Calculated properties

r²SCAN run on BiFeO3 (space group R3m, No. 160) finished: density = 7.874 g/cm³, mean distance to the nearest neighbour = 1.969 Å, lattice constant a = 5.644 Å, lattice constant c = 7.175 Å, mean distance from the Fe site to its 6 nearest neighbours = 2.048 Å; vs experiment: BiFeO3 (R3c): density 8.37 g/cm³
GGA-PBEsol run on Ge2SiN4 (space group Cc), -3% uniaxial strain along [010] finished: electron effective mass = 0.32 electron masses
WC run on VSnS4, sheet, +2% biaxial strain in its plane finished: work function = 6.0 eV
r²SCAN run on TaNb2Co8Ni (space group Pmm2, No. 25) (remark: doubtful: it includes the strain energy of another functional's geometry) finished: formation energy = -0.1 eV per atom